Formula; Space group; Functional; Result
La2Pd15Au2; R-3m; r2SCAN; DOS at E_F with SOC 1.04 per eV per atom
HfTi2Ni3PdAs4; Pm; r2SCAN; DOS at E_F with SOC 0.15 per eV per atom
Sc2Ta; C2/m; r2SCAN; "DOS at E_F with SOC 0.82 per eV per atom; atomisation energy per atom including spin-orbit effects 5.06 eV atom⁻¹"
Sc₄Pt₃Cu; Pm; r2SCAN; "DOS at E_F with SOC 0.55 per eV per atom; atomisation energy per atom including spin-orbit effects 5.48 eV atom⁻¹"